{"compound": "KBa4F10", "space_group": "I4/m", "method": "r2SCAN", "magnetic moment [Bohr magnetons per atom]": 0.07}
{"compound": "Ac2MnSnO6", "space_group": "C2/m", "method": "r2SCAN+U", "magnetic moment [Bohr magnetons per atom]": 0.00}
{"compound": "Cs3Y2NpTe6", "space_group": "C2/m", "method": "r2SCAN+rVV10", "magnetic moment [Bohr magnetons per atom]": 0.00}
{"compound": "Li3Co9O16", "space_group": "P1", "method": "r2SCAN+U", "magnetic moment [Bohr magnetons per atom]": 0.14}
{"compound": "MgHf3Co8", "space_group": "P3m1", "method": "r2SCAN", "magnetic moment [Bohr magnetons per atom]": 0.84}
{"compound": "La5Co2Al3", "space_group": "Cmcm", "method": "r2SCAN", "magnetic moment [Bohr magnetons per atom]": 0.00}
{"compound": "Mn3As2", "space_group": "C2/m", "method": "r2SCAN", "magnetic moment [Bohr magnetons per atom]": 0.00}
{"compound": "K4Ce3ZrS8", "space_group": "R-3m", "method": "r2SCAN+rVV10", "magnetic moment [Bohr magnetons per atom]": 0.25}
{"compound": "Sr2VMoO6", "space_group": "P2/m", "method": "r2SCAN+U", "magnetic moment [Bohr magnetons per atom]": 0.00}
{"compound": "Rb3Ba2CeO6", "space_group": "C2/m", "method": "r2SCAN", "magnetic moment [Bohr magnetons per atom]": 0.08}
{"compound": "Ni2FeSe4", "space_group": "C2/m", "method": "r2SCAN", "magnetic moment [Bohr magnetons per atom]": 0.25}
{"compound": "C14H26AuF6N10Ni2O4P", "space_group": "P-1", "method": "r2SCAN+rVV10", "magnetic moment [Bohr magnetons per atom]": 0.00}